Simulation summary

crystal & symmetry & method & result \\
\hline
VCoGa & P-62m & r²SCAN & E$_{f}$ -0.22 eV per atom \\
CaZnSn & Pnma, orthorhombic & r²SCAN & nearest-neighbour bond length d(Zn–Sn) 2.73 Å; nearest-neighbour bond length d(Ca–Zn) 3.14 Å \\